| Crystal | Space group | Case | Theory | Remark | Result |
|---|---|---|---|---|---|
| Mg₄LaY | F4̄3m | - | LDA | - | density of states within about 0.4 eV of the Fermi energy 1.057 states/eV per atom |
| ScNi₂Au | P4/mmm | neutral V_Sc center, calculated in a cell of 32 atoms | r²SCAN | - | density of states within about 0.4 eV of the Fermi energy 0.684 states/eV per atom |
| Sc₁₀Ga₃Sb₃ | P6̄2m | neutral V_Sb center, calculated in a cell of 32 atoms | r²SCAN | - | density of states within about 0.4 eV of the Fermi energy 0.766 states/eV per atom |
| Ir₂AuZn₃ | P2/m | - | LDA | - | density of states within about 0.4 eV of the Fermi energy 0.241 states/eV per atom |
| alpha-Ta2C | P-3m1 | Ir substituting for Ta, 5.56% Ir | HSE | - | density of states within about 0.4 eV of the Fermi energy 0.243 states/eV per atom |
| InBP₂ | R3m | - | HSE | - | density of states within about 0.4 eV of the Fermi energy 0.023 states/eV per atom |
| TaRuNi₄ | F4̄3m | Co_Ru center, 1 out of 4 | OFR2 | - | density of states within about 0.4 eV of the Fermi energy 1.122 states/eV per atom; electron spin polarization in an energy window around E_F -12.23 %; total spin moment per cell 5.795 μ_B; largest local magnetic moment (spin contribution) 1.650 μ_B |
| Cu₂HgPbSe₄ | Amm2 | - | optB88-vdW | - | density of states within about 0.4 eV of the Fermi energy 0.499 states/eV per atom |
| TiTa₂NbCo₈ | Pmm2 | neutral Co_Ta center (next to 12 Co, 2 Nb and 2 Ta), calculated in a cell of 24 atoms | r²SCAN | - | density of states within about 0.4 eV of the Fermi energy 1.143 states/eV per atom; electron spin polarization in an energy window around E_F -15.83 %; total spin moment per cell 24.13 μ_B; largest local magnetic moment (spin contribution) 1.783 μ_B |
| PtCu6Zn | P4/mmm | neutral Cu vacancy (site 1 of 2), 32-atom cell | LDA | - | density of states within about 0.4 eV of the Fermi energy 0.284 states/eV per atom |
| CrIrPt2 | P4/mmm | Zn substituting for Pt, 1 in 16 | GGA-PBEsol | - | density of states within about 0.4 eV of the Fermi energy 0.955 states/eV per atom; electron spin polarization in an energy window around E_F 53.15 %; total spin moment per cell 17.76 μ_B; largest local magnetic moment (spin contribution) 2.427 μ_B |
| Ge2Si3C3 | Pm | neutral Ge vacancy (site 1 of 2), 32-atom cell | rev-vdW-DF2 | - | density of states within about 0.4 eV of the Fermi energy 0.138 states/eV per atom |
| TaSiGe | Fmm2 | - | r²SCAN | - | density of states within about 0.4 eV of the Fermi energy 0.261 states/eV per atom; TaGe₂–TaSi₂ mixing energy (I4/mmm endmembers as reference) 22.17 meV/atom |
| ordered Hf₀.₅Ti₀.₅Ir₂Zn | P4/mmm | Mn_Ti center, 1 out of 4 | r2SCAN+rVV10 | doubtful: the average over energy may be far from the value at the Fermi level itself, and can even change the other way | density of states within about 0.4 eV of the Fermi energy 0.166 states/eV per atom |
| Ta₆Mo₅Co | Immm | neutral Cᵢ center, calculated in a cell of 24 atoms | N12 | - | density of states within about 0.4 eV of the Fermi energy 0.646 states/eV per atom |
| In4AsSb3 | P-1 | neutral In-on-Sb antisite (site 2 of 2), 32-atom cell | LDA | - | density of states within about 0.4 eV of the Fermi energy 0.499 states/eV per atom |
| BaRh2B2 | I4/mmm | neutral H interstitial, 25-atom cell | optB88-vdW | - | density of states within about 0.4 eV of the Fermi energy 0.292 states/eV per atom |
| MnIrCoAl | F4̄3m | neutral V_Al center, calculated in a cell of 32 atoms | LDA | - | density of states within about 0.4 eV of the Fermi energy 0.811 states/eV per atom; electron spin polarization in an energy window around E_F 66.67 %; total spin moment per cell 29.44 μ_B; largest local magnetic moment (spin contribution) 2.824 μ_B |
| TaIr₂Cu | I4/mmm | - | HSE | - | density of states within about 0.4 eV of the Fermi energy 0.380 states/eV per atom |
| Ca4Cu | P-1 | - | LDA | - | density of states within about 0.4 eV of the Fermi energy 1.038 states/eV per atom |
| Ba2LaYSe4 | P2/m | neutral Y-on-Ba antisite (site 1 of 2), 32-atom cell | GGA-PBEsol | - | density of states within about 0.4 eV of the Fermi energy 0.429 states/eV per atom |
| Y₂PtSi₃ | P6/mmm | Sb_Si center, 1 out of 12 | HSE | - | density of states within about 0.4 eV of the Fermi energy 0.264 states/eV per atom |
| BaMoO₃ | R3̄m | - | r²SCAN | - | density of states within about 0.4 eV of the Fermi energy 0.382 states/eV per atom; electron spin polarization in an energy window around E_F 30.10 %; largest local magnetic moment (spin contribution) 1.025 μ_B |
| Hf₆TiN₇ | I4/mmm | Zr_Hf center (site 1 of 3), Zr doping level: 8.33% | MS1 | - | density of states within about 0.4 eV of the Fermi energy 0.325 states/eV per atom |
| Mg₅Hf₃ | P4/mmm | Pb_Mg center (site 3 of 3), 1 out of 20 | vdW-DF2 | - | density of states within about 0.4 eV of the Fermi energy 0.725 states/eV per atom |
| Ta₂Mo | P3̄m1 | neutral Ta_Mo center, calculated in a cell of 36 atoms | HSE | - | density of states within about 0.4 eV of the Fermi energy 0.816 states/eV per atom |
| ordered Mg₀.₂₅Zn₀.₇₅Pd | P4/mmm | Pb_Mg center, Pb doping level: 25% | GGA-PBEsol | - | density of states within about 0.4 eV of the Fermi energy 0.251 states/eV per atom |
| Ca₃Pt₂Rh₂Ge₄ | Immm | neutral V_Ca center (12-fold site), calculated in a cell of 33 atoms | HSE12s | - | density of states within about 0.4 eV of the Fermi energy 0.324 states/eV per atom |
| ordered Ta₁.₅Nb₂.₅C₃Si | P3m1 | W_Ta center (site 3 of 3), W doping level: 16.7% | GGA-PBEsol | - | density of states within about 0.4 eV of the Fermi energy 0.413 states/eV per atom |
| Ba₃Mg₂Al₇ | R3̄m | Cd_Al center (6-fold site), 1 out of 28 | GGA-PBEsol | - | density of states within about 0.4 eV of the Fermi energy 0.472 states/eV per atom |
| TiHfCN | Pmm2 | Bi_Ti center (next to 2 C and 4 N), 1 out of 8 | HSEsol | - | density of states within about 0.4 eV of the Fermi energy 0.173 states/eV per atom |
| Ag₈Cu | P3̄m1 | neutral V_Cu center, calculated in a cell of 36 atoms | HSE | - | density of states within about 0.4 eV of the Fermi energy 0.232 states/eV per atom |